Calculated properties

| Crystal | Space group | Case | Functional | Theoretical energy band gap [eV] |
|---|---|---|---|---|
| Ca2SCl2 | R-3m | sheet, 2 layers | HSE06+D3 | 4.9 |